First-principles data

HSE06 ΔSCF on r2SCAN+rVV10 geometries predicts that a C atom (bonded to 3 H and Si; C-Si 1.85 Å) of intact adsorbed SiMe2(NMe2)2 on bare β-Ga2O3(010) (coverage 0.73 per nm²) (remark: its lab check passed, but had no case like this; the surface is metastable, as it has a lower form; at best metastable, as a reacted form is lower) has a binding energy Eb of the carbon 1s level with respect to the vacuum level of the surface without adsorbates (calibrated to one measured line) of 290.52 eV.